DFT results

vanadium nitride (space group P-6m2), diffusion of interstitial zinc
functional: PBEsol on r²SCAN geometries
remark: not checked against measurements
migration barrier (in all three dimensions): 2.53 eV
solution energy at the highest saddle (against bulk Zn): 12.37 eV

the reaction Ir(acac)3* → Ir(acac)2* + acac* on Ir(111) precovered with 1.9 acac per nm², 1.61 nm² cell, acac: acetylacetonate
functional: rev-vdW-DF2
remark: this method missed its lab check on clean surfaces' barriers; an adsorbed state may be short-lived; the barrier may be too high, as the path starts above the reactants' lowest state; DFT didn't follow the whole path
activation barrier from the adsorbed reactant: 2.05 eV

reaction HfCpCl3* + H* → HfCl3* + CpH* on Si-terminated HfSi(210) (axes b < c < a)
functional: harmonic transition-state theory on rev-vdW-DF2
remark: this method missed its lab check on barriers; only an estimate, as no saddle converged
log10 of the forward rate constant in s⁻¹ (200 °C, per site at unit coverages): -11.8
log10 of the forward rate constant in s⁻¹ (300 °C, per site at unit coverages): -7.5
log10 of the forward rate constant in s⁻¹ (400 °C, per site at unit coverages): -4.5
log10 of the backward rate constant in s⁻¹ (300 °C, per site at unit coverages): -2.2

otherwise bare Al0.25Ga0.75N(10-10), reaction NH3(g) + CH3* → NH2* + CH4(g) (exchange with a surface group; the molecule's H atom bonds to the surface group's C atom, and the rest of the molecule stays on the surface) at a surface Ga atom, H on an adjacent N, 1.29 nm² surface cell
functional: HSE06-D3(BJ)//r²SCAN+rVV10
remark: not checked against measurements; a higher saddle may lie on the way; one random arrangement of the alloy; the barrier may be largely the molecule's release from another site; the saddle covers only a later part of the step; the saddle covers only part of the step
reverse barrier (from the adsorbed products): 0.57 eV

MoOBr adsorbed on Si-terminated Mo3Si(110) with 17.7 × 10¹⁴ atoms/cm² of predeposited Si, supercell area of 1.35 nm²
functional: r²SCAN+rVV10//rev-vdW-DF2
remark: the same calculation in rev-vdW-DF2 missed its lab check on clean surfaces; the surface itself rearranges; the search may have missed a lower arrangement of the layer
adsorption energy (negative if bound): -5.41 eV
change in adsorption energy from the clean surface (positive if weaker): -0.24 eV

isolated Mn atom adsorbed on diamond(111) capped by a full monolayer of H, one per top C atom
functional: HSE06+D3(BJ)//r²SCAN+rVV10
remark: the same calculation in r2SCAN+rVV10 missed its lab check on metal adatoms
adsorption energy from the free atom (negative if bound): -0.308 eV

Al(CH3CH(CH2)CH3)3 adsorbed on Al/Ni-terminated NiAl(110) precovered with 1.8 acac per nm², 1.64 nm² cell, acac: acetylacetonate
functional: optB88-vdW//rev-vdW-DF2
remark: the same calculation in rev-vdW-DF2 missed its lab check on clean surfaces; an adsorbed state may be short-lived
change in adsorption energy from the clean surface (positive if weaker): -0.16 eV

Si–N bond-breaking reaction in the etching of SiCN by aqueous OH⁻ with N(CH3)4⁺, modeled by the Si(CH3)3-NHSiH3 cluster, 3 additional explicit water molecules, 1 M preassociated etchant, associative pathway
functional: LC-ωPBE-D3(BJ)/SMD//B3LYP-D4
remark: this method missed its lab check; ωB97M-V's Si-N barriers are far below those from measured etch rates
Gibbs energy barrier at 25 °C (largest rise from the reactants or any minimum reached first): 97.0 kJ/mol
log10 of the Eyring rate per bond in s⁻¹ (25 °C, 1 mol/L of preassociated etchant): -4.2

Ti(CH3NCH2)(N(CH3)2)2Cp adsorbed on Si/Ti-terminated C54-TiSi2(131) (axes a < b < c)
functional: optB88-vdW//rev-vdW-DF2
remark: the same calculation in rev-vdW-DF2 missed its lab check; a bond is so stretched that an adsorbate may be little more than its pieces
formation energy (against Ti(s), CH4(g), NH3(g) and H2(g)): 6.74 eV

rutile TiO2, clean (110) surface, ordered monolayer of the thiol C11H24OS (R-SH → RS* + H*, R = 11-hydroxyundecyl, H* on a surface anion)
functional: r²SCAN+rVV10 on rev-vdW-DF2 geometries
remark: this kind of calculation missed its lab check; sensitive to the slab's thickness; at one density or more, not every molecule is bonded to the surface; at one density or more, protons moved, so the layer isn't quite the equation's product
packing density with the lowest energy per molecule (out of 2.61, 3.49 and 5.23): 3.49 molecules/nm²

Nb on W's site beside P on Se's site in free-standing monolayer 2H-WSe2
functional: r²SCAN+rVV10
most stable charge with Fermi level in mid gap: -1 e

amorphous gallium zinc oxide with an atomic Ga:Zn ratio of 1:2, O atom (neighbours Ga at 1.89 Å (which has 3 O), Ga at 1.89 Å (5 O), Zn at 1.96 Å (4 O); 3.18 Å from the defect) at an O vacancy (charge 0; the missing O was bonded to 2 Ga and 1 Zn; nearest metals Zn at 1.5 Å, Ga at 1.9 Å, Ga at 2.4 Å, Ga at 2.9 Å and Zn at 3.2 Å)
functional: HSE06 on r²SCAN geometries
remark: such values missed their lab check; a learned potential made the glass; includes a lasting rearrangement of the glass
quadrupole coupling C_Q of ¹⁷O: 3.73 MHz
field-gradient asymmetry η: 0.60

a Si dangling bond (backed by two Ge and one O) near the interface of HfO2/SiO2 on Si0.75Ge0.25(001) strained to Si, 0.4 Å into the Si0.75Ge0.25 from interface 4, the lower (001) face of Si0.75Ge0.25 against SiO2, total charge 0, reaction: Si• + HF → Si-F + H
functional: r²SCAN + transition-state theory with a kT/h prefactor
remark: one path at one site in one model; the released atom ends up bonded, not free; an end point may not be fully relaxed; more than one step, with one saddle converged; not checked against measurements
log10 of the zero-point-corrected reverse rate per second (at 125 °C): -19.5
log10 of the zero-point-corrected reverse rate per second (at 400 °C): -6.1

an antiparallel bilayer of GaSe-type AlTe in AbbA AccA stacking, sites lettered from the bottom, anions in capitals
functional: rev-vdW-DF2
remark: not checked against measurements; sensitive to the choice of valence shells
energy relative to AbbA BaaB stacking: 81.24 meV per unit cell
interlayer spacing between the facing atomic planes: 4.211 Å

baddeleyite-type hafnium oxide, nitrogen–titanium defect pair (N_O–Ti_Hf), charge -1, on the O site with 4 Hf at 2.14 to 2.25 Å, atom: Hf with 6 O at 2.04 to 2.25 Å and 1 N at 2.16 Å, 2.2 Å from the defect
functional: r²SCAN ΔSCF
remark: such values missed their lab check, which had only other elements; the frozen core may make Hf's shifts 10 to 20% too large
core-level Hf 4f binding-energy shift (relative to the perfect crystal): -0.59 eV
initial-state part of the Hf 4f shift (relative to the perfect crystal): -0.46 eV
final-state (screening) part of the Hf 4f shift (relative to the perfect crystal): -0.13 eV

alpha-alumina (space group R-3c), carbon–yttrium defect pair (C_Al–Y_Al), charge +2, spin 1/2, about C1 symmetry, nucleus: Al with 5 O at 1.80 to 1.95 Å, 1.85 Å from the atom with the most spin
functional: DD-PBE0 on HSE06 geometries
quadrupole coupling eQVzz/h of ²⁷Al: 6.08 MHz
net spin on the atom (in its Voronoi cell): -0.003 electrons

polar orthorhombic (Pca21) Hf0.75Zr0.25O2 with Ga on 6.25% of the cation sites and compensating vacancies on 1.56% of the O sites, stress-free, one quasi-random Hf23Zr7Ga2O63 cell, lowest unconstrained path found for polarization reversal in 32 formula units
functional: HSE06 on r²SCAN+rVV10 geometries
remark: not checked against measurements; the saddle is unconfirmed
switching barrier: 28.6 meV per formula unit

amorphous indium zinc oxide with an atomic In:Zn ratio of 5:1, O atom (bonded to 4 In; 3.29 Å from the defect) at interstitial H (charge -1; as H on metal; nearest metals In at 1.9 Å, In at 2.0 Å, In at 2.9 Å, Zn at 3.1 Å and Zn at 3.4 Å)
functional: DFT (r2SCAN)
remark: such values missed their lab check; a learned potential made the glass; usually not the lowest form at this charge
quadrupole coupling C_Q of ¹⁷O: 2.70 MHz
field-gradient asymmetry η: 0.22

amorphous gallium zinc oxide with an atomic Ga:Zn ratio of 1:1, Ga atom (bonded to 5 O at 1.85 to 2.02 Å), sample 6, generated by quenching, no defect introduced
functional: LAK on r²SCAN geometries
remark: such values missed their lab check; a learned potential made the glass
quadrupole coupling C_Q of ⁷¹Ga: -2.1 MHz

F_O defect in melt-quenched amorphous InGaZnO4 (quench rate: 270 K/ps), O site, d(O–Ga) = 1.90, 2.04 Å and d(O–In) = 2.12, 2.30 Å in the pristine structure
functional: HISS
remark: a learned potential made the glass; not checked against measurements; one site in one model; one of its charges may have a lower form; includes a lasting rearrangement of the glass
transition level below conduction band (+1/-1): -0.79 eV

amorphous In-Ga-Zn oxide (In:Ga:Zn = 2:1:1), Ga atom (with a share of the trapped electrons; neighbours O at 1.90, 1.91 and 1.96 Å; nearest metal In at 2.80 Å; 1.46 Å from the defect) at an O vacancy holding one H (charge -1; as H on metal; the missing O was bonded to 1 In, 1 Ga and 1 Zn; nearest metals Ga at 1.5 Å, In at 1.8 Å, Zn at 2.1 Å, In at 3.6 Å and In at 3.6 Å)
functional: LAK ΔSCF on r²SCAN geometries
remark: not checked against measurements; a learned potential made the glass; it may ionize in a larger cell; metals trap two of the electrons, and in HSE06 such forms are almost never as stable as charge +1; without the cell's charged background, about 0.2 eV higher per unit of positive charge
core-level Ga 2p binding-energy shift (relative to its element's mean in the defect-free film): -0.74 eV

Ge diffusion in bulk Rh
functional: DFT (r2SCAN)
remark: this method missed its lab check
activation energy including any defect formation: 3.08 eV

the reaction Ti(NH2)Cp2* → TiCp2(NH)* + H* on N/Ti-terminated TiN(100)
functional: rev-vdW-DF2
remark: this method missed its lab check
activation barrier from the adsorbed reactant: 0.95 eV

otherwise H-covered InN(0001), reaction AlCl3(g) + NH2* → NH(AlCl2)* + HCl(g) (exchange with a surface group; the two bonds swap partners) at a surface In atom, H on three top atoms in four, a neighbouring In bears H, 1.30 nm² cell
functional: rev-vdW-DF2//r²SCAN+rVV10
remark: not checked against measurements; a higher saddle may lie on the way; other bonds change too; the saddle covers only a later part of the step; the saddle may be that of another motion; the surface rearranged as it relaxed
activation barrier (from an intermediate): 2.53 eV
transition-state energy (relative to the separated reactants): -0.30 eV
overall barrier (largest rise from any state to a later one, desorption included): 2.70 eV

B2H6 adsorbate on the clean (0001) surface of titanium, coverage 0.84 per nm², reacted: split into BH2 (on Ti), BH3 (on Ti) and H (on Ti), 3 B-H bonds opened
functional: r²SCAN+rVV10
remark: the slab's magnetism is unchecked; the slab's magnetism is probably much exaggerated
shortest bond from adsorbate B to surface Ti: 2.21 Å
shortest bond from adsorbate H to surface Ti: 1.90 Å

reaction Sc(MeCp)3* → Sc(MeCp)2* + (MeCp)* on Al/Sc-terminated Al3Sc(111) precovered with 6.9 CH3 per nm², supercell area of 2.03 nm²
functional: optB88-vdW//rev-vdW-DF2
remark: the same calculation in rev-vdW-DF2 missed its lab check on clean surfaces' barriers; only an estimate, as no saddle converged; it binds differently on the clean surface; the clean surface's value is doubtful
energy of the transition state less that on the clean surface, both relative to the gas: 2.05 eV

Si2H6* decomposition to 2 SiH3* on the (110) surface of molybdenum already carrying 2.3 cyclopentadienyl (Cp) groups per square nanometer, supercell area of 1.75 nm²
functional: RPBE//rev-vdW-DF2
remark: not checked against measurements; an adsorbed state may be short-lived; it may split as it lands
reaction energy (each species adsorbed separately): -3.34 eV

aqueous SiH(SiH3)F-H + OH⁻ reaction (Si-H cleavage, Si cluster model), 3 additional explicit H₂O, etchant at 1 mol L⁻¹, associative reaction path
functional: PBE0-D3(BJ)/SMD//B3LYP-D4
remark: this method missed its lab check; in ωB97M-V/SMD it lies below a neighboring minimum, so is no barrier from that side
Gibbs energy of the third transition state relative to the separated reactants (H transfer, 25 °C): 11.7 kJ/mol

SnS-type SnSiSeTe monolayer with Si and Te on top and Sn and Se on the bottom, zero polar displacement, variable-cell relaxed
functional: DFT (LDA)
remark: not checked against measurements; the gap closes, so it's sensitive to the k-mesh
energy relative to the polar form: 10.61 meV per 4-atom cell

low-cristobalite SiO2(101) carrying 4.9 single (Q³) SiOH groups per 100 Å², reaction O-Ti(C5H5)(NMe2)2* + H2O → O-Ti(C5H5)(NMe2)(OH)* + HNMe2 (co-reactant's ligand exchange; following O-H* + TiCp(NMe2)3 → O-Ti(C5H5)(NMe2)2* + HNMe2; the grafted Ti is bonded to one O of the surface), cell area 1.63 nm²
functional: r²SCAN+rVV10
zero-point correction to the activation barrier (from the adsorbed state): -0.07 eV
zero-point correction to the transition-state energy (relative to the separated reactants): 0.04 eV
zero-point correction to the adsorption energy before reaction: 0.11 eV
zero-point correction to the reaction energy (from the separated reactants to the separated products): 0.07 eV

shorted thin-film capacitor of wurtzite-structured Zn0.67Mg0.33O(0001) with Al-terminated RuAl(001) as top and bottom electrodes, 8 cation layers thick, ordered alloy with zigzag minority-cation chains, CsCl-type RuAl strained to match the film, abrupt interfaces, single domain
functional: LDA on r²SCAN+rVV10 geometries
remark: the same calculation in HSE06 missed its lab check; the electrode is strained by up to 5.9%; sensitive to the k-mesh; carriers spilled into the film in r2SCAN+rVV10, so barriers and fields reflect a pinned band edge, not the interface
electron barrier (interface that the polarization points away from): -0.40 eV
electron barrier (interface that the polarization points toward): -0.69 eV
hole barrier (interface that the polarization points away from): 2.07 eV
hole barrier (interface that the polarization points toward): 2.36 eV

silicon (space group Fd-3m), C interstitial at the vacancy-type Frank partial, Burgers vector 1/3⟨111⟩, line along ⟨110⟩, fault plane (111), core structure: 5/7 ring, with every atom fourfold, one defect per 15.4 Å of line
functional: dielectric-dependent r²SCAN hybrid on r²SCAN geometries
remark: the same calculation in r2SCAN missed its lab check
binding energy to the dislocation (positive if they attract, charge 0): 2.65 eV